First-principles data

compound; symmetry; theory; E_f [eV/atom]
cobalt(IV) oxide; Pbcn, no. 60; r2SCAN+U; -0.88
In₃WO₆ (indium tungsten oxide); C222₁, no. 20; r²SCAN; -1.82